formula	space group	system	theory	remark	activation energy of diffusion at a fixed vacancy concentration [eV]
ScAl	Pm-3m	Au diffusion by exchange with a vacancy, substitutional on the Sc site, paired with V_Sc	PBEsol on r²SCAN geometries	the same calculation in r2SCAN missed its lab check; the whole cell distorts, so it may depend on the cell's size; an upper bound	1.16
Ru2Al3	I4/mmm	W migration by the vacancy mechanism, on Ru's site, paired with a vacancy of Ru	RPBE on r²SCAN geometries	the same calculation in r2SCAN missed its lab check; an upper bound	2.81
ZrC	Fm-3m	Cd diffusion by exchange with a vacancy, substitutional on the Zr site, paired with V_Zr	PBEsol on r²SCAN geometries	the same calculation in r2SCAN missed its lab check; an upper bound; a lower path may be missing	1.78
OsAl	Pm-3m	Zn diffusion by exchange with a vacancy, substitutional on the Al site, paired with V_Al	PBEsol on r²SCAN geometries	the same calculation in r2SCAN missed its lab check; an upper bound	3.65
ZrSi2	Cmcm	Sn diffusion by exchange with a vacancy, Si-site substitution with a V_Si partner, c < a < b setting	optB86b-vdW on r²SCAN geometries	the same calculation in r2SCAN missed its lab check	0.85
Mo2C	Pbcn	Ge diffusion by exchange with a vacancy, on the Mo site, paired with a V_Mo, axes a < c < b	RPBE on r²SCAN geometries	the same calculation in r2SCAN missed its lab check	2.29
NbC	Fm-3m	Si diffusion by exchange with a vacancy, substitutional on the Nb site, paired with V_Nb	RPBE on r²SCAN geometries	the same calculation in r2SCAN missed its lab check; the ideal crystal is unstable in this method	3.65
NiSi2	Fm-3m	Bi diffusion by exchange with a vacancy, substitutional on the Si site, paired with V_Si	RPBE on r²SCAN geometries	the same calculation in r2SCAN missed its lab check; an upper bound	0.58
Mo3Si	Pm-3n	Be diffusion by exchange with a vacancy, substitutional on the Mo site, paired with V_Mo	optB86b-vdW on r²SCAN geometries	the same calculation in r2SCAN missed its lab check; an upper bound	1.31
HfN	Fm-3m	Sb diffusion by exchange with a vacancy, substitutional on the N site, paired with V_N	optB86b-vdW on r²SCAN geometries	the same calculation in r2SCAN missed its lab check	2.88
TiSi2	Fddd	K diffusion by exchange with a vacancy, substitutional on the Si site, paired with V_Si, lattice parameters a < b < c	PBEsol on r²SCAN geometries	the same calculation in r2SCAN missed its lab check	0.30
Ti2AlN	P63/mmc	Ag diffusion by exchange with a vacancy, substitutional on the Al site, paired with V_Al	PBEsol on r²SCAN geometries	the same calculation in r2SCAN missed its lab check	0.81
MoC	P-6m2	Sn diffusion by exchange with a vacancy, substitutional on the Mo site, paired with V_Mo	RPBE on r²SCAN geometries	the same calculation in r2SCAN missed its lab check	2.56
HfC	Fm-3m	Ag diffusion by exchange with a vacancy, substitutional on the C site, paired with V_C	RPBE on r²SCAN geometries	the same calculation in r2SCAN missed its lab check	3.41
TiC	Fm-3m	Os diffusion by exchange with a vacancy, substitutional on the Ti site, paired with V_Ti	PBEsol on r²SCAN geometries	the same calculation in r2SCAN missed its lab check; a lower path may be missing	5.86
Ni2Al3	P-3m1	vanadium diffusion by exchange with a vacancy, substitutional on the Ni site, paired with V_Ni	PBEsol on r²SCAN geometries	the same calculation in r2SCAN missed its lab check; an upper bound	1.63
RhAl	Pm-3m	Ti migration by the vacancy mechanism, on Al's site, paired with a vacancy of Al	PBEsol on r²SCAN geometries	the same calculation in r2SCAN missed its lab check	2.69
NbAl3	I4/mmm	Bi diffusion by exchange with a vacancy, substitutional on the Al site, paired with V_Al	optB86b-vdW on r²SCAN geometries	the same calculation in r2SCAN missed its lab check	0.19
V2AlC	P63/mmc	In migration by the vacancy mechanism, on Al's site, paired with a vacancy of Al	optB86b-vdW on r²SCAN geometries	the same calculation in r2SCAN missed its lab check	0.58
ZrN	Fm-3m	Ir diffusion by exchange with a vacancy, substitutional on the Zr site, paired with V_Zr	RPBE on r²SCAN geometries	the same calculation in r2SCAN missed its lab check	2.29
W2C	P-31m	Sc migration by the vacancy mechanism, on W's site, paired with a vacancy of W	optB86b-vdW on r²SCAN geometries	the same calculation in r2SCAN missed its lab check	3.04
Ti5Si3	P63/mcm	Cd diffusion by exchange with a vacancy, substitutional on the Ti site, paired with V_Ti	RPBE on r²SCAN geometries	the same calculation in r2SCAN missed its lab check; an upper bound	2.29
Ti3SiC2	P63/mmc	Ta migration by the vacancy mechanism, starting from Ta on Si's site and a vacancy of Si, whose lowest pair has Ta moved to Ti's site	RPBE on r²SCAN geometries	the same calculation in r2SCAN missed its lab check	1.09
Mo3Al	Pm-3n	W diffusion by exchange with a vacancy, substitutional on the Mo site, paired with V_Mo	RPBE on r²SCAN geometries	the same calculation in r2SCAN missed its lab check	3.26